Computed values

C$_{12}$H$_{12}$N$_{10}$NiO$_4$S$_2$ (space group No. 2); r2SCAN+rVV10; spin splitting between the valence band edges 0.10 eV; energy separation between the spin-up and spin-down conduction band minima 0.00 eV